{"formula": "SrOsO5", "sg": "#9", "xc": "r2SCAN shifted to the HSE06 gap", "refractive index at long wavelengths": 2.34, "electronic permittivity": 5.47, "refractive index at 589 nm": 2.52, "birefringence at long wavelengths": 0.253, "birefringence at 589 nm": 0.319, "Abbe number": 9.0}